Within PBEsol ΔSCF on r2SCAN+rVV10 geometries, a surface Mo atom (bonded to 10 Mo, and to 2 C of the adsorbate; level with the adsorbate-free surface's top heavy atom) beside intact adsorbed Mo(CO)6 on bare Mo(110) (coverage 0.89 per nm²) (remark: its lab check passed, but had no case like this; partly dissociated, with a bond stretched by over 18%) is found to have a binding energy of the Mo 3d5/2 photoemission line (zero at the Fermi level, calibrated using one measured line) of 227.58 eV and a ΔBE(Mo 3d5/2) vs. the substrate peak of -0.32 eV.